Computed values

Formula	Case	Method	Remark	Result
ZnO (wurtzite), Mg content 4.17% of cation sites	unstressed, one Zn46Mg2O48 SQS, uniform polarity inversion across the flat-layer hexagonal state	DFT-LDA	-	spontaneous polarization (half the charge switched along c) 87.9 μC/cm²
clean Cu(111) surface	reaction HfCp(NMe2)3 → C11H22HfN3* + H* (by C-H scission; HfCp(NMe2)3 = (cyclopentadienyl)tris(dimethylamido)hafnium) at a full inhibitor layer of 2,2,6,6-tetramethyl-3,5-heptanedione (enol) (bound by Hthd → C11H19O2* + ½ H2; 1.3 per nm²), less one molecule per cell,, cell footprint 1.48 nm²	rev-vdW-DF2//r2SCAN+rVV10	not checked against measurements; the inhibitors move aside, over an unknown barrier	transition-state energy (relative to the separated reactants) -0.50 eV; activation barrier (from the adsorbed state) 0.70 eV; shift of the transition-state energy by the inhibitor (inhibited less uninhibited surface, each at its best site) -0.16 eV
reaction acac* → CH3C(CH)O* + CH3CO* on Al/Co-terminated CoAl(110)	acac: acetylacetonate	rev-vdW-DF2	-	C-C distance in the transition state (breaking bond) 1.85 Å; magnitude of the transition state's imaginary frequency (rigid slab) 298 cm-1; net Bader charge on the adsorbate in the transition state -1.81 e; zero-point correction to the forward barrier -0.06 eV
clean W(110) surface	bis(cyclopentadienyl)dihydridomolybdenum adsorbed on a full inhibitor layer of acetic acid (bound by AcOH → C2H3O2* + ½ H2; 7.4 per nm²), cell footprint 1.48 nm²	transition-state theory on optB88-vdW//r2SCAN+rVV10	not checked against measurements; with estimated vibrations	log10 of the rate constant of molecular desorption in s⁻¹ (150 °C) 11.1; log10 of the rate constant of molecular desorption in s⁻¹ (250 °C) 12.3; log10 of the rate constant of molecular desorption in s⁻¹ (350 °C) 13.0
gas-phase reaction SnCl3(NEtMe) → SnHCl3 + MeN=CHMe	-	transition-state theory on ωB97M-V//PBE0-D3(BJ)	not checked against measurements	log10 of the high-pressure rate constant in s⁻¹ (200 °C) -11.5; log10 of the high-pressure rate constant in s⁻¹ (300 °C) -7.1; log10 of the high-pressure rate constant in s⁻¹ (400 °C) -4.1
the reaction Rh(CO)* → Rh* + CO* on Rh(211)	-	r2SCAN+rVV10//rev-vdW-DF2	the same calculation in rev-vdW-DF2 missed its lab check; the slab's lower magnetic state isn't used	activation barrier from the adsorbed reactant 0.24 eV
surface reaction CH3CH(CH)NC(CH3)NCH(CH2)CH3(ads) + O(ads) → CH3CH(CH)NC(CH3)NCH(CH)CH3(ads) + OH(ads) on Co(0001)	-	harmonic transition-state theory on r2SCAN+rVV10//rev-vdW-DF2	the same calculation in rev-vdW-DF2 missed its lab check on barriers; its magnetic state may differ from rev-vdW-DF2's; the barrier may be far too high, as the path may not begin at the reactant's lowest pose	log10 of the forward rate constant in s⁻¹ (200 °C, per site at unit coverages) 5.3; log10 of the forward rate constant in s⁻¹ (300 °C, per site at unit coverages) 6.7; log10 of the forward rate constant in s⁻¹ (400 °C, per site at unit coverages) 7.8; log10 of the backward rate constant in s⁻¹ (300 °C, per site at unit coverages) 3.4
Mo(CO)6 adsorbed on Si(100)-(2×1), with one H on each dimer atom	coverage 0.85 per nm², intact	CCSD(T)-corrected RPA+rSE//r2SCAN+rVV10	not checked against measurements	adsorption energy (negative if bound) -0.44 eV
a Ge dangling bond (backed by three Ge) near the interface of GeO2 on Ge(001)	0.9 Å into the Ge from interface 1, total charge +1, reaction: Ge-H + H on an anion → bare Ge + H2	HSE06 hybrid DFT	one path at one site in one model; a doubtful saddle; no saddle lies above both ends; not checked against measurements	forward barrier 1.36 eV; reverse barrier 0.00 eV
the reaction NCCN* → 2 CN* on Mo(321)	-	harmonic transition-state theory on rev-vdW-DF2	this method missed its lab check on barriers	log10 of the forward rate constant in s⁻¹ (200 °C) 13.0; log10 of the forward rate constant in s⁻¹ (300 °C) 13.1; log10 of the forward rate constant in s⁻¹ (400 °C) 13.1; log10 of the backward rate constant in s⁻¹ (300 °C, per site at unit coverages) 0.3
amorphous InGaZnO4	13 O atoms (those within 4 Å of the defect) at an O vacancy (charge 0; the missing O was bonded to 3 In and 1 Zn; nearest metals In at 1.5 Å, In at 2.0 Å, In at 2.4 Å, Zn at 2.5 Å and Zn at 3.1 Å)	r2SCAN meta-GGA	not checked against measurements; a learned potential made the glass	mean initial-state O 1s binding-energy shift (relative to the same atoms without the defect) 0.09 eV
gas-phase bond fission of GaOBr yielding GaBr + O	-	r2SCAN-D4//ωB97X-D3(BJ)	not checked against measurements	bond dissociation energy at 0 K 3.30 eV